First-principles data

rhombohedral Sn3Ge2Pb9 in R3m by DFT-r2SCAN (remark: doubtful: it includes the strain energy of another functional's geometry) => formation enthalpy 0.19 eV per atom